Computed values

We ran r2SCAN+rVV10 on Sr₅Bi₃F (I4/mcm, #140) and found that its Sr RMS displacement per axis at 298 K is 0.123 Å, its Bi RMS displacement per axis at 298 K is 0.110 Å and its F RMS displacement per axis at 298 K is 0.114 Å. We ran DFT (r2SCAN) on CoCr2Se4 (C2/m) and found that its Co RMS displacement per axis at 298 K is 0.106 Å, its Cr RMS displacement per axis at 298 K is 0.081 Å and its Se RMS displacement per axis at 298 K is 0.081 Å.